Within r²SCAN shifted to the HSE06 gap, NaGe$_2$O$_2$(AsO$_4$) [C2/c] is found to have a refractive index at long wavelengths of 1.82, an electronic permittivity of 3.33, a refractive index at 589 nm of 1.86, a birefringence at long wavelengths of 0.131, a birefringence at 589 nm of 0.145 and a Abbe number of 35.
Ti$_3$PdC [Cmcm] was studied in r2SCAN meta-GGA, where its reflectance (450 nm) equals 42 %, its reflectance (550 nm) equals 48 %, its reflectance (633 nm) equals 58 % and its reflectance (650 nm) equals 57 %.
As measured, BaY2F8 (C2/m) has a refractive index of 1.51 (monoclinic, at 1000 nm, average over directions). BYF [C2/m] was studied in r²SCAN shifted to the HSE06 gap, where its refractive index at 589 nm (at 35° from c) equals 1.54, its refractive index at 589 nm (at 25° from a) equals 1.55 and its refractive index at 589 nm (along b) equals 1.56.
Cu$_3$Mn$_2$O$_8$ [P-1] was studied in r²SCAN+U, where its largest spin moment within a sphere equals 1.49 μB.
YbAl$_2$Se$_4$ [Cccm] was studied in r2SCAN meta-GGA, where its calculated band gap equals 0.90 eV.
pyrite-type CdSe$_2$ [Pa-3] was studied in r²SCAN+rVV10, where its elastic constant (C11) equals 86.7 GPa, its elastic constant (C12) equals 47.4 GPa and its elastic constant (C44) equals 24.6 GPa.
Within r²SCAN+rVV10 shifted to the HSE06 gap, C12H12Cu2O4S4 [P21/c] is found to have a refractive index at 589 nm (at 14° from c) of 1.82, a refractive index at 589 nm (at 36° from a) of 1.96 and a refractive index at 589 nm (along b) of 1.97.
Within r2SCAN meta-GGA, Au$_2$ZnIn$_2$ [Pmmn] is found to have an interband ε2 (0.5 eV) of 49, an interband ε2 (0.75 eV) of 35, an interband ε2 (1 eV) of 31, an interband ε2 (1.25 eV) of 32, an interband ε2 (1.5 eV) of 29 and an interband ε2 (2 eV) of 20.
Cs$_2$SrV$_4$O$_{12}$ [P4/mmm] was studied in r²SCAN shifted to the HSE06 gap, where its onset of direct absorption at 1 per μm equals 4.54 eV, its calculated onset above band gap equals 0.31 eV, its onset of direct absorption at 10 per μm equals 4.93 eV, its direct absorption at 589 nm equals 0.00 per μm and its efficiency of an ideal solar cell 0.5 μm thick by direct absorption equals 0.0 %.
Within r2SCAN meta-GGA, Sc$_2$Cu$_2$Bi [P4/mbm] is found to have a unscreened plasma energy of free electrons of 3.10 eV, a least unscreened plasma energy over polarisations of 2.46 eV, a lowest plasmon of 14.30 eV, a sunlight absorbed by an opaque piece of 43 %, a daylight through a 10 nm film of 19 % and a width of hyperbolic range of 0.00 eV.
ScMgHfFe [P4mm] was studied in r2SCAN meta-GGA, where its resistivity times mean free path along worst axis equals 27.8 ×10⁻¹⁶ Ω m² and its spin polarisation of current equals 79 %.
Cs$_2$Li$_2$TeSe [P4mm] was studied in r²SCAN+rVV10 shifted to the HSE06 gap, where its onset of direct absorption at 1 per μm equals 3.12 eV, its calculated onset above band gap equals 0.03 eV, its onset of direct absorption at 10 per μm equals 4.00 eV, its direct absorption at 589 nm equals 0.00 per μm and its efficiency of an ideal solar cell 0.5 μm thick by direct absorption equals 2.9 %.